| formula | space group | case | method | result |
|---|---|---|---|---|
| Y2Sc3InN6 | C2/m | - | PET-OMat-S (machine-learned potential) | ΔEf -1.50 eV atom⁻¹ |
| Zn5STe4 | R3m | antimony substitutional on zinc (Sb_Zn) (site 2 of 5), substituted fraction x = 1/20 | BLYP+D3 | computed widest DOS gap near the Fermi level EF 0.652 eV; computed HOMO-LUMO gap 0.072 eV |
| NbW2S3Se3 | Cm | sheet, 2 ML | r2SCAN+D3(BJ)-ATM | electronic density of states near the Fermi level (within about 0.2 eV) 0.381 states/eV per atom |
| Ru-Ni-Al compound RuNiAl2 | - | (110) film, thickness ≈ 10 Å, Co substituted for the outermost Al | GGA-PBE | vacuum work function 4.94 eV |
| scandium cobalt carbide Sc3CoC4 | Immm | (010) slab, d_slab = 6.4 Å | GGA-PBEsol | electronic density of states near the Fermi level (within about 0.2 eV) 0.660 states/eV per atom |
| RbSbF6 | R-3 | (11-20) slab, d_slab = 11.6 Å | r2SCAN meta-GGA | surface energy per unit area 0.12 J/m2 |
| gallium aluminum nitride GaAlN2 | R3m | neutral nitrogen vacancy (V_N) (next to 3 Al and 1 Ga), supercell size: 28 atoms, reference: pure elements | PET-OMat-S (machine-learned potential) | E_f 4.06 eV |
| Mg-Ag compound MgAg2 | Cmcm | (001) slab, d_slab = 11.9 Å | GGA-PBE | electronic density of states near the Fermi level (within about 0.2 eV) 0.332 states/eV per atom |
| Ni-Fe compound NiFe | C2/m | (100) slab, d_slab = 4.1 Å | MACE-MPA-0 (machine-learned potential) | surface energy per unit area 1.75 J/m2 |
| rocksalt SrS | - | (001) slab, d_slab = 11.8 Å | DFT-LDA | surface energy per unit area 0.51 J/m2 |
| Si4Ge3Sn | P3m1 | - | GGA-PBEsol | electronic density of states near the Fermi level (within about 0.4 eV) 0.109 states/eV per atom |
| vanadium iron nitride VFe3N | P4/mmm | - | MACE-MPA-0 (machine-learned potential) | average volume per atom 10.9 A^3/atom |